HSE06 ΔSCF on r2SCAN+rVV10 geometries gives a surface F atom (bonded to 2 Hf; 3.3 Å below the adsorbate-free surface's top heavy atom) beside adsorbed atomic O on monoclinic HfO$_2$ ($\bar{1}$11) surface after fluorination (18.3 × 10¹⁴ F atoms/cm²) (surface coverage 0.76 nm⁻²) (remark: its lab check passed, but had no case like this; the surface is metastable, as it has a lower form; a bond of the surface opens) a F 1s BE (vs. E$_{vac}$ of the adsorbate-free surface, one-point calibration to experiment) of 693.18 eV.